Relaxed structures from a DFT study of a free-standing (100) film of 6 cation layers cut from polar orthorhombic (Pca21) HfO2; polar axis c, 1×2 cell, bare, doped with 1 Al for Hf and 1 F for O per 51 Å² cell

They can include metastable forms, forms that only their symmetry keeps from distorting, and reference structures, such as a clean host or a free molecule. Many lattices were held, and may come from another functional. Learned potentials proposed many of the starting structures, and made any amorphous part.

A film (1 Al, 1 F, 23 Hf and 47 O atoms), relaxed in r2SCAN+rVV10:
72
Lattice="5.0147 0 0 0 10.0762 0 0 0 29.2" pbc="T T F"
O 2.454 2.448 7.008
O 2.456 7.488 7.006
O 0.003 0.101 7.192
O 0.003 5.139 7.191
Hf 1.268 3.729 7.939
Hf 1.269 8.767 7.939
Hf 3.695 1.276 8.116
Hf 3.696 6.315 8.114
O 4.77 2.828 8.817
O 4.773 7.865 8.817
O 2.384 4.991 9.041
O 2.384 10.03 9.044
O 2.358 2.489 9.597
O 2.362 7.526 9.595
O 4.743 0.386 9.909
O 4.743 5.423 9.908
Hf 3.673 3.757 10.522
Hf 3.676 8.793 10.522
Hf 1.284 1.255 10.833
Hf 1.282 6.296 10.831
O 0.27 2.968 11.44
O 0.277 8.012 11.437
O 2.635 5.019 11.799
O 2.64 10.057 11.801
O 2.653 2.509 12.172
O 2.656 7.546 12.169
O 0.284 0.472 12.581
O 0.277 5.508 12.575
Hf 1.306 3.76 13.155
Hf 1.316 8.802 13.158
Hf 3.661 1.247 13.474
Hf 3.656 6.282 13.471
O 4.686 2.997 14.075
O 4.695 8.028 14.064
O 2.302 5.028 14.459
O 2.322 10.064 14.468
O 2.31 2.509 14.791
O 2.327 7.55 14.785
O 4.674 0.495 15.205
O 4.659 5.514 15.206
Hf 3.67 3.75 15.798
Hf 3.687 8.803 15.788
Hf 1.289 1.268 16.121
Hf 1.284 6.288 16.08
O 0.321 8.032 16.697
O 0.249 2.975 16.778
O 2.619 5.036 17.047
O 2.608 10.027 17.069
O 2.633 2.539 17.467
O 2.698 7.495 17.466
O 0.246 0.348 17.75
O 0.215 5.515 17.806
Al 3.643 6.178 18.293
Hf 1.346 8.813 18.434
Hf 3.74 1.294 18.631
Hf 1.334 3.95 18.57
F 4.624 7.634 19.182
O 0.015 2.615 19.432
O 2.802 5.192 19.532
O 2.465 0.063 19.577
O 2.506 2.607 20.187
O 2.154 7.754 20.184
O 4.949 0.005 20.288
O 0.355 4.918 20.354
Hf 1.242 1.289 21.128
Hf 3.848 3.839 21.104
Hf 3.597 8.881 21.122
Hf 1.396 6.261 21.269
O 4.859 7.48 21.875
O 5.002 2.508 22.073
O 2.446 0.048 22.161
O 2.69 5.064 22.194

A film (1 Al, 1 F, 23 Hf and 47 O atoms), relaxed in r2SCAN+rVV10:
72
Lattice="5.0147 0 0 0 10.0762 0 0 0 29.2" pbc="T T F"
O 2.478 2.457 6.989
O 2.467 7.477 6.991
O 0.024 0.104 7.161
O 0.018 5.136 7.183
Hf 1.287 3.729 7.926
Hf 1.282 8.767 7.913
Hf 3.718 1.277 8.091
Hf 3.709 6.314 8.104
O 4.796 2.823 8.811
O 4.784 7.867 8.793
O 2.401 4.989 9.036
O 2.411 10.024 9.001
O 2.383 2.485 9.579
O 2.375 7.523 9.584
O 4.767 0.377 9.875
O 4.759 5.426 9.904
Hf 3.688 3.758 10.51
Hf 3.69 8.796 10.497
Hf 1.289 1.265 10.809
Hf 1.3 6.296 10.827
O 0.284 2.976 11.435
O 0.286 8.008 11.418
O 2.655 5.021 11.8
O 2.642 10.061 11.753
O 2.665 2.516 12.153
O 2.67 7.546 12.167
O 0.283 0.465 12.546
O 0.299 5.519 12.586
Hf 1.321 8.801 13.133
Hf 1.334 3.776 13.152
Hf 3.676 1.255 13.439
Hf 3.675 6.294 13.481
O 4.718 2.997 14.065
O 4.7 8.04 14.054
O 2.323 0.009 14.388
O 2.341 5.027 14.484
O 2.348 2.526 14.766
O 2.323 7.548 14.801
O 4.663 0.481 15.188
O 4.693 5.55 15.23
Hf 3.69 3.775 15.78
Hf 3.694 8.796 15.779
Hf 1.288 1.27 16.033
Hf 1.299 6.327 16.158
O 0.347 3.042 16.674
O 0.285 8.051 16.765
O 2.492 9.987 16.919
O 2.669 5.017 17.108
O 2.717 2.42 17.471
O 2.664 7.57 17.503
O 0.23 0.575 17.803
O 0.287 5.435 17.837
Al 3.828 1.415 18.522
Hf 1.294 3.677 18.456
Hf 1.436 9.113 18.462
Hf 3.648 6.206 18.645
O 4.681 2.794 19.335
F 4.939 7.786 19.276
O 2.94 0.113 19.421
O 2.347 5.055 19.632
O 2.23 2.628 20.229
O 2.508 7.622 20.189
O 0.408 9.98 20.333
O 4.8 5.325 20.417
Hf 3.694 3.792 21.1
Hf 3.813 8.969 21.065
Hf 1.336 6.276 21.231
Hf 1.319 1.293 21.342
O 0.049 7.664 21.952
O 4.898 2.5 22.06
O 2.712 0.114 22.172
O 2.453 4.976 22.211

A film (1 Al, 1 F, 23 Hf and 47 O atoms), relaxed in r2SCAN+rVV10:
72
Lattice="5.0147 0 0 0 10.0762 0 0 0 29.4" pbc="T T F"
O 2.707 1.617 7.008
O 2.705 6.655 7
O 0.229 4.324 7.226
O 0.232 9.369 7.23
Hf 1.454 2.854 7.914
Hf 1.456 7.893 7.909
Hf 3.93 0.478 8.149
Hf 3.928 5.513 8.142
O 2.689 4.08 8.77
O 2.691 9.118 8.769
O 0.008 2.016 9.074
O 0.007 7.052 9.062
O 2.498 1.666 9.625
O 2.497 6.704 9.615
O 4.834 4.675 9.971
O 4.838 9.714 9.98
Hf 3.616 3.13 10.525
Hf 3.617 8.166 10.518
Hf 1.102 0.863 10.901
Hf 1.099 5.902 10.89
O 2.338 4.375 11.421
O 2.35 9.42 11.427
O 0.041 2.414 11.841
O 0.042 7.451 11.824
O 2.562 7.029 12.236
O 2.57 1.989 12.251
O 0.268 0.034 12.693
O 0.25 5.059 12.672
Hf 1.483 3.508 13.183
Hf 1.509 8.56 13.192
Hf 3.999 1.281 13.593
Hf 3.99 6.316 13.56
O 2.745 4.774 14.086
O 2.777 9.809 14.118
O 0.044 2.833 14.54
O 0.049 7.84 14.483
O 2.531 2.378 14.916
O 2.558 7.432 14.906
O 4.814 5.478 15.347
O 4.851 0.456 15.359
Hf 3.59 3.928 15.848
Hf 3.667 8.947 15.882
Hf 1.106 6.718 16.207
Hf 1.108 1.681 16.279
O 2.407 0.153 16.828
O 2.287 5.16 16.762
O 0.299 8.399 16.983
O 5.004 3.2 17.192
O 2.5 2.825 17.613
O 2.788 7.79 17.678
O 0.25 0.805 18.048
O 0.174 5.975 17.994
Hf 1.402 4.407 18.523
Hf 1.498 9.28 18.47
Al 3.898 6.853 18.844
Hf 3.936 2.042 18.864
O 2.705 5.653 19.422
F 4.66 8.469 19.442
O 2.645 0.577 19.467
O 4.987 3.551 19.783
O 2.448 3.269 20.351
O 2.097 8.417 20.439
O 4.816 6.24 20.549
O 4.765 1.116 20.696
Hf 3.571 4.779 21.216
Hf 3.366 9.882 21.292
Hf 0.973 2.43 21.478
Hf 0.985 7.31 21.625
O 2.276 5.901 22.246
O 2.192 1.018 22.282
O 4.627 8.611 22.261
O 4.801 3.7 22.4

A film (1 Al, 1 F, 23 Hf and 47 O atoms), relaxed in r2SCAN+rVV10:
72
Lattice="5.0147 0 0 0 10.0762 0 0 0 29.3" pbc="T T F"
O 1.883 2.743 7.003
O 1.925 7.842 7.054
O 4.628 5.351 7.229
O 4.574 0.251 7.277
Hf 3.111 1.506 7.939
Hf 3.175 6.574 7.924
Hf 0.772 3.996 8.139
Hf 0.76 9.037 8.202
O 4.332 2.772 8.759
O 4.401 7.739 8.894
O 2.312 5.117 9.014
O 2.255 0.084 9.112
O 1.918 2.59 9.62
O 1.983 7.621 9.675
O 5.005 4.875 10.007
O 4.91 9.922 10.022
Hf 3.376 3.734 10.514
Hf 3.436 8.678 10.658
Hf 1.091 1.194 10.883
Hf 1.179 6.23 10.879
O 4.525 2.384 11.42
O 4.63 7.324 11.579
O 2.783 5.262 11.717
O 2.591 0.113 11.847
O 2.147 2.741 12.274
O 2.228 7.66 12.313
O 0.179 0.33 12.627
F 0.36 5.091 12.674
Hf 3.674 1.585 13.198
Hf 3.641 6.429 13.364
Hf 1.375 9.102 13.538
Al 1.418 3.73 13.598
O 4.892 2.978 14.08
O 4.848 7.913 14.096
O 2.353 5.053 14.388
O 2.814 0.121 14.511
O 2.491 2.597 14.815
O 2.491 7.588 14.874
O 4.772 5.529 15.141
O 0.327 0.079 15.211
Hf 3.892 3.813 15.804
Hf 3.928 8.77 15.828
Hf 1.43 6.248 16.075
Hf 1.62 1.236 16.166
O 0.463 2.913 16.686
O 0.434 7.908 16.807
O 2.76 5 17.047
O 2.951 10.049 17.134
O 2.864 2.488 17.522
O 2.813 7.507 17.507
O 0.374 5.368 17.763
O 0.537 0.428 17.862
Hf 1.486 3.755 18.434
Hf 1.506 8.783 18.488
Hf 3.882 6.271 18.744
Hf 3.921 1.206 18.779
O 4.991 2.854 19.398
O 4.986 7.884 19.42
O 2.571 4.992 19.646
O 2.607 10.014 19.706
O 2.628 2.441 20.264
O 2.61 7.493 20.262
O 4.997 5.311 20.437
O 0.003 0.26 20.479
Hf 3.928 3.768 21.166
Hf 3.92 8.807 21.197
Hf 1.474 6.228 21.337
Hf 1.499 1.191 21.359
O 0.227 2.597 22.105
O 0.218 7.617 22.122
O 2.673 4.946 22.251
O 2.683 9.987 22.297

A film (1 Al, 1 F, 23 Hf and 47 O atoms), relaxed in r2SCAN+rVV10:
72
Lattice="5.0147 0 0 0 10.0762 0 0 0 29.3" pbc="T T F"
O 2.487 7.217 7.011
O 2.605 2.334 7.051
O 0.108 10.013 7.203
O 0.047 4.931 7.251
Hf 1.32 8.539 7.919
Hf 1.355 3.566 7.967
Hf 3.813 1.105 8.136
Hf 3.743 6.128 8.166
O 4.777 7.719 8.842
O 2.506 9.813 8.871
O 4.979 2.586 8.974
O 2.455 4.787 9.089
O 2.526 2.294 9.647
O 2.345 7.348 9.61
O 4.743 0.237 9.995
O 4.778 5.275 9.969
Hf 3.613 8.679 10.516
Hf 3.716 3.636 10.628
Hf 1.241 1.29 10.788
Hf 1.253 6.212 10.925
O 0.367 2.955 11.539
O 0.19 7.885 11.516
O 2.257 9.827 11.566
O 2.656 4.901 11.847
O 2.621 7.453 12.213
O 2.733 2.287 12.331
F 4.964 0.51 12.675
O 0.31 5.425 12.661
Hf 1.404 3.682 13.243
Hf 1.367 8.784 13.172
Hf 3.739 6.296 13.509
Al 3.659 1.472 13.786
O 4.75 2.97 14.134
O 4.702 8.067 14.064
O 2.392 0.108 14.298
O 2.358 5.068 14.52
O 2.317 7.634 14.791
O 2.419 2.55 14.863
O 4.677 0.579 15.173
O 4.713 5.586 15.267
Hf 3.688 8.915 15.736
Hf 3.716 3.85 15.855
Hf 1.286 1.33 16.093
Hf 1.344 6.362 16.141
O 0.339 3.078 16.736
O 0.285 8.116 16.679
O 2.622 0.063 17.03
O 2.688 5.11 17.138
O 2.679 2.588 17.499
O 2.65 7.617 17.473
O 0.265 0.532 17.811
O 0.312 5.577 17.863
Hf 1.301 8.906 18.412
Hf 1.332 3.862 18.481
Hf 3.704 1.335 18.761
Hf 3.704 6.373 18.759
O 4.786 2.981 19.394
O 4.77 8.041 19.362
O 2.379 0.064 19.648
O 2.405 5.103 19.705
O 2.417 2.574 20.247
O 2.415 7.602 20.238
O 4.793 0.405 20.458
O 4.814 5.434 20.473
Hf 3.729 3.895 21.182
Hf 3.724 8.926 21.153
Hf 1.287 1.31 21.334
Hf 1.304 6.346 21.35
O 0.034 2.713 22.106
O 0.029 7.756 22.084
O 2.476 0.025 22.252
O 2.491 5.068 22.289

A film (1 Al, 1 F, 23 Hf and 47 O atoms), relaxed in r2SCAN+rVV10:
72
Lattice="5.0147 0 0 0 10.0762 0 0 0 29.4" pbc="T T F"
O 2.463 7.192 7.02
O 2.552 2.277 7.146
O 0.049 4.888 7.229
O 0.068 9.989 7.188
Hf 1.276 8.526 7.904
Hf 1.318 3.544 8.011
Hf 3.743 6.109 8.138
Hf 3.782 1.049 8.192
O 4.775 7.676 8.849
O 2.502 9.721 8.866
O 4.987 2.52 9.044
O 2.57 4.682 9.03
O 2.365 7.236 9.656
O 4.761 0.109 9.92
O 2.564 2.197 9.865
O 4.882 5.243 9.93
Hf 3.594 8.614 10.54
Hf 3.77 3.674 10.581
Hf 1.081 1.19 10.877
Hf 1.248 6.216 11.033
O 0.366 2.959 11.62
O 0.149 7.841 11.583
O 2.321 9.833 11.556
O 2.604 4.778 11.851
O 2.578 7.449 12.291
F 2.771 2.216 12.541
O 0.115 0.499 12.677
O 0.255 5.398 12.728
Hf 1.35 8.942 13.222
Hf 1.333 3.731 13.361
Hf 3.753 6.391 13.608
Al 3.946 1.284 13.829
O 4.696 2.94 14.213
O 4.781 8.052 14.188
O 2.593 0.105 14.334
O 2.364 5.128 14.548
O 2.368 7.671 14.906
O 2.315 2.636 14.97
O 4.847 0.516 15.28
O 4.746 5.555 15.331
Hf 3.717 8.928 15.847
Hf 3.684 3.866 15.916
Hf 1.345 6.408 16.207
Hf 1.335 1.401 16.256
O 0.303 8.125 16.805
O 0.276 3.086 16.866
O 2.677 0.107 17.127
O 2.675 5.143 17.193
O 2.659 2.628 17.624
O 2.673 7.655 17.572
O 0.296 0.558 17.946
O 0.313 5.615 17.946
Hf 1.324 8.93 18.528
Hf 1.318 3.92 18.579
Hf 3.728 1.376 18.873
Hf 3.72 6.414 18.85
O 4.806 3.012 19.518
O 4.793 8.068 19.479
O 2.407 0.098 19.751
O 2.428 5.137 19.787
O 2.426 7.643 20.331
O 2.44 2.605 20.372
O 4.809 0.441 20.575
O 4.838 5.463 20.561
Hf 3.747 3.931 21.289
Hf 3.735 8.964 21.261
Hf 1.312 6.39 21.446
Hf 1.3 1.352 21.45
O 0.049 2.754 22.223
O 0.037 7.787 22.193
O 2.484 0.055 22.361
O 2.505 5.117 22.38

A film (1 Al, 1 F, 23 Hf and 47 O atoms), relaxed in r2SCAN+rVV10:
72
Lattice="5.0147 0 0 0 10.0762 0 0 0 29.4" pbc="T T F"
O 2.445 2.28 7.013
O 2.61 7.508 7.012
O 0.122 5.104 7.059
O 0.008 10.039 7.263
Hf 1.292 3.654 7.866
Hf 3.842 6.258 8.043
Hf 1.353 8.703 7.964
Hf 3.718 1.199 8.152
O 4.787 2.765 8.775
O 2.585 4.86 8.751
O 4.995 7.708 8.991
O 2.425 9.948 9.093
O 2.362 2.422 9.645
O 2.534 7.437 9.616
O 4.891 5.275 9.753
O 4.763 0.361 9.991
Hf 3.664 3.783 10.431
Hf 3.646 8.827 10.605
Hf 1.168 6.438 10.74
Hf 1.24 1.303 10.944
O 0.175 2.952 11.482
O 2.441 5.009 11.473
O 0.214 8.062 11.596
O 2.604 0.004 11.874
O 2.597 7.57 12.24
O 2.577 2.545 12.31
O 0.156 5.543 12.413
O 0.269 0.511 12.741
Hf 1.276 3.971 13.08
Hf 1.329 8.876 13.273
Hf 3.779 6.47 13.51
Hf 3.665 1.423 13.577
O 4.91 2.971 14.157
O 2.726 4.897 14.156
O 4.645 8.22 14.188
O 2.397 0.011 14.602
O 2.282 7.419 14.964
O 2.633 2.515 15.114
O 0.033 5.633 15.069
F 4.778 0.476 15.36
Hf 3.863 4.103 15.804
Hf 3.582 8.698 15.953
Al 1.219 6.441 16.226
Hf 1.464 1.38 16.294
O 0.178 2.901 16.779
O 0.246 7.933 16.773
O 2.39 5.118 16.876
O 2.727 0.015 17.203
O 4.994 5.374 17.577
O 2.593 7.569 17.557
O 2.48 2.47 17.808
O 0.277 0.397 17.882
Hf 1.133 3.899 18.416
Hf 1.242 8.832 18.526
Hf 3.641 6.274 18.749
Hf 3.696 1.201 18.885
O 4.8 7.818 19.441
O 4.896 2.754 19.484
O 2.469 4.876 19.609
O 2.425 9.933 19.781
O 4.946 5.195 20.285
O 2.446 7.398 20.312
O 4.867 0.166 20.543
O 2.633 2.268 20.549
Hf 3.867 3.688 21.216
Hf 3.757 8.712 21.246
Hf 1.328 6.132 21.351
Hf 1.36 1.078 21.474
O 0.038 7.468 22.14
O 0.159 2.556 22.201
O 2.607 4.918 22.243
O 2.515 9.823 22.388
